* hexagonal Sb2Te [#164]: r²SCAN+D3(BJ) density of states within about 0.4 eV of the Fermi level 0.161 states/eV per atom
* Sr2Cu [Pnma], Ba substituting for Sr (site 1 of 2), 1 in 16: HSE density of states within about 0.4 eV of the Fermi level 0.717 states/eV per atom
* Ti3MnRh2 [#123], point defect Ti(Mn)^×, 24-atom cell, from the pure elements: LDA (remark: doubtful: it includes the strain energy of another functional's geometry) defect formation energy 0.74 eV
* L21 ZrAu2In, point defect Pt(Au), 1 in 16: r²SCAN+D3(BJ)-ATM (remark: doubtful) substitution energy -0.98 eV
* NaPSe3 [#12]: PBEsol+D3(BJ) calculated smallest direct gap 1.463 eV
* Ti2Ni3Si4 [P21/c], Hf substituting for Ti, 1 in 8: GGA-PBEsol substitution energy -0.16 eV
* Sc6P2S3O [#2], point defect V(Sc)^× (next to 2 O, 1 P and 3 S), 36-atom cell: r²SCAN density of states within about 0.4 eV of the Fermi level 0.351 states/eV per atom
* NiAs-type AlP [P63/mmc], Re substituting for Al, 1 in 24: HSE density of states within about 0.4 eV of the Fermi level 0.174 states/eV per atom
* RbAgS3 [C2/c], (001) surface, 3.5 Å film: HISS ionization potential 5.69 eV
* ilmenite-type magnesium metasilicate: DD-r²SCANH calculated widest gap near the Fermi level 10.25 eV, calculated gap between filled and empty levels 10.25 eV [experimental value: MgSiO3 (enstatite, Pbca): band gap 8.8 eV (300 K, normal-incidence specular reflectance)]
* indium [#139], point defect Nb(In), 1 in 32: PBEsol+DMFT largest lasting moment of a d shell in the paramagnet 0.359 μB, largest instantaneous moment of a d shell 1.906 μB
* SnPtS3Se [#8], ultrathin sheet, 1 layer: rVV10 energy of formation -0.35 eV per atom
* Pt6NiZn2 [#69], point defect V(Pt)^× (next to 1 Ni, 8 Pt and 3 Zn), 27-atom cell: GGA-PBEsol density of states within about 0.4 eV of the Fermi level 0.938 states/eV per atom
* Ca6Cu2Au [#162]: LDA density of states within about 0.4 eV of the Fermi level 0.664 states/eV per atom
* bixbyite indium oxide, point defect Be(In) (site 2 of 2), 1 in 16: MACE-MPA-0 (machine-learned potential) substitution energy 0.34 eV
* Ti4Mo3(110) surface [#12], 8.0 Å film: HSEsol (remark: doubtful: it includes the strain energy of another functional's geometry) surface energy 2.53 J/m²
* K3Ta2BiO9 [#164], point defect Hf(Ta), 1 in 4: GGA-PBEsol (remark: doubtful) net spin moment of the cell 0.232 μB, largest spin moment on one atom 0.030 μB
* CaMgAu2 [R-3m], (11-20) surface, 7.0 Å film: r²SCAN mean distance to the nearest neighbour 2.793 Å, distance between the film's outermost nuclei 5.189 Å, shortest distance between two atoms 2.675 Å
* Hf2RuRh(110) surface [#123], 4.5 Å film: LDA (remark: doubtful: it includes the strain energy of another functional's geometry) surface energy 2.06 J/m²
* Mn6Co6WGe5 [#8], close pair: BEEF-vdW density of states within about 0.4 eV of the Fermi level 0.864 states/eV per atom, spin polarisation near the Fermi level -8.37 %, net spin moment of the cell 27.57 μB, largest spin moment on one atom 2.772 μB
* Na2ZnGeO4 [#7], point defect O(i)^×, 32-atom cell, from the pure elements: HSE (remark: doubtful: it includes the strain energy of another functional's geometry) defect formation energy 1.69 eV
* ScPdNi4 [#216], point defect Y(Sc), 1 in 4: optPBE-vdW substitution energy 0.19 eV
* NaCl-type neptunium antimonide, point defect Bi(Sb), 1 in 16: PET-OMat-S (machine-learned potential) substitution energy 0.66 eV
* ZrWCoSi2 [#119], point defect Si(W)^×, 25-atom cell: PBEsol+DMFT largest lasting moment of a d shell in the paramagnet 0.962 μB, largest instantaneous moment of a d shell 1.632 μB